| Formula | Space group | Case | Theory | Incompressibility [GPa] | experiment |
|---|---|---|---|---|---|
| trigonal W4TiSi3C8 | #156 | - | PET-MAD-S 1.6 (machine-learned potential) | 217 | - |
| triclinic CdS2O7 | #2 | - | PET-OMat-S (machine-learned potential) | 26 | - |
| hexagonal K6AsBi | #187 | - | PBEsol | 13 | - |
| orthorhombic PbCdK2 | #63 | - | SG4 | 13 | - |
| TiCu3Al2 | P63/mmc | - | SevenNet-0 (machine-learned potential) | 126 | - |
| monoclinic ordered LaTa0.5Nb0.5N2O | #6 | - | PBEsol | 176 | - |
| orthorhombic Be2Cd3Te5 | #44 | - | PET-OMat-S (machine-learned potential) | 42 | - |
| tetragonal Ag5ZrSc4 | #123 | - | PBEsol | 97 | - |
| tetragonal NiPd2RhFe4 | #123 | - | MACE-MPA-0 (machine-learned potential) | 167 | - |
| monoclinic Cu3NiCo | #8 | - | EAM (force field) | 136 | - |
| MgCd2SSe2 | Imm2 | - | r2SCAN | 54 | - |
| orthorhombic Al4Ga2AsSb5 | #25 | - | PBEsol | 55 | - |
| tetragonal TlZn2Y2 | #127 | - | PBEsol | 70 | - |
| tetragonal InVHf2 | #123 | - | MACE-MPA-0 (machine-learned potential) | 115 | - |
| rhombohedral InScMgSiO6 | #146 | - | MACE-MPA-0 (machine-learned potential) | 150 | - |
| Au4Li4Ge | I4/mmm | - | r2SCAN | 65 | - |
| orthorhombic AuPd3Nb6 | #38 | - | PET-OMat-S (machine-learned potential) | 171 | - |
| tetragonal Zn2PdY3 | #123 | - | PET-OMat-S (machine-learned potential) | 67 | - |
| tetragonal BiCu2Sr2Sb | #115 | lattice parameters set to Ca2Cu2BiSb values | PBEsol | 82 | - |
| cubic GaS | #225 | lattice parameters set to GaSe values | PET-MAD-S 1.6 (machine-learned potential) | 31 | unstrained GaS (P63/mmc): bulk modulus 37 GPa |
| tetragonal CoV7 | #139 | - | r2SCAN | 207 | - |
| hexagonal Zn3Nb4 | #191 | - | PET-OMat-S (machine-learned potential) | 144 | - |
| orthorhombic WSnS4 | #51 | - | PET-OMat-S (machine-learned potential) | 39 | - |
| Sc3As2Bi | P63/mmc | - | MACE-MPA-0 (machine-learned potential) | 76 | - |